First-principles data

| Crystal | Space group | System | Functional | Remark | Result |
|---|---|---|---|---|---|
| CrMn2Ni (110) surface | Fm-3m, #225 | slab thickness = 8.0 Å | r²SCAN | - | density of electronic states g(E) within roughly 0.2 eV on either side of the Fermi level 0.766 states/eV per atom; degree of spin polarisation around EF 10.74 %; maximum spin magnetic moment on a single atom 4.111 μB |
| Ti2TaBi | P4/mmm | (110) surface, 9.8 Å film | PBEsol | - | density of electronic states g(E) within roughly 0.2 eV on either side of the Fermi level 0.953 states/eV per atom |
| β-U2N3 (10-11) surface | - | slab thickness = 8.3 Å | r²SCAN | - | density of electronic states g(E) within roughly 0.2 eV on either side of the Fermi level 0.563 states/eV per atom; degree of spin polarisation around EF 100 %; maximum spin magnetic moment on a single atom 1.353 μB |
| Au4AgSn | - | (010) film, about 13 Å thick (on the ordered crystal's own axes), with In for the outermost Au | PBEsol | - | density of electronic states g(E) within roughly 0.2 eV on either side of the Fermi level 0.329 states/eV per atom |
| FeCo7 | P-6m2 | (11-20) surface, 4.9 Å film | r²SCAN | doubtful: the cells may differ in a second way, such as a distortion that only some of them made, so their differences needn't come from the stated change | density of electronic states g(E) within roughly 0.2 eV on either side of the Fermi level 0.883 states/eV per atom |
| Fe4Ir | - | (110) film, about 9 Å thick ({310} on the underlying cubic axes), with Mn for the outermost Fe | HSE06 | - | density of electronic states g(E) within roughly 0.2 eV on either side of the Fermi level 0.359 states/eV per atom; degree of spin polarisation around EF -37.60 %; maximum spin magnetic moment on a single atom 4.187 μB |
| Mo2PtC (10-10) surface | P-3m1, #164 | slab thickness = 10.0 Å | HSE12s | - | density of electronic states g(E) within roughly 0.2 eV on either side of the Fermi level 0.502 states/eV per atom |
| IrCo4Ni2 | R3m, #160 | - | PBEsol | - | density of electronic states g(E) within roughly 0.2 eV on either side of the Fermi level 1.219 states/eV per atom; degree of spin polarisation around EF -41.19 %; maximum spin magnetic moment on a single atom 1.724 μB |
| Ba4CaZn | P4/mmm, #123 | - | PBEsol | - | density of electronic states g(E) within roughly 0.2 eV on either side of the Fermi level 1.501 states/eV per atom |
| ZrS | P4/nmm, #129 | - | r²SCAN+SOC | - | density of electronic states g(E) within roughly 0.2 eV on either side of the Fermi level 0.621 states/eV per atom; ⟨vF⟩ 5.048 10⁵ m/s |
| Y4RuPt3 (110) surface | P4/mmm, #123 | slab thickness = 12.1 Å | PBEsol | - | density of electronic states g(E) within roughly 0.2 eV on either side of the Fermi level 0.598 states/eV per atom |
| SrAu5Zn (100) surface | I-4m2, #119 | slab thickness = 3.6 Å | r²SCAN+SOC | - | density of electronic states g(E) within roughly 0.2 eV on either side of the Fermi level 0.353 states/eV per atom |
| AgCu4 | P4/nmm, #129 | - | HSE06 | - | density of electronic states g(E) within roughly 0.2 eV on either side of the Fermi level 0.229 states/eV per atom |
| TiPtAu | I4mm, #107 | - | HSE06 | - | density of electronic states g(E) within roughly 0.2 eV on either side of the Fermi level 0.316 states/eV per atom; ⟨vF⟩ 5.497 10⁵ m/s |
| AgCu4Al3 (11-20) surface | P3m1, #156 | slab thickness = 4.1 Å | vdW-DF2 | - | density of electronic states g(E) within roughly 0.2 eV on either side of the Fermi level 0.428 states/eV per atom |
| MoNi2 | - | (001) film, about 11 Å thick, with Pt for the outermost Ni | SG4 | - | density of electronic states g(E) within roughly 0.2 eV on either side of the Fermi level 0.864 states/eV per atom |